Computed values

HSE06 predicts that the Ni2GaP(010) surface (space group No. 14) (8.4 Å slab) has a work function of 4.7 eV.
DD-RSH-CAM predicts that Cu2Al2SSe3 (space group C2) has a calculated widest gap near the Fermi level of 3.153 eV and a calculated gap between filled and empty levels of 3.153 eV.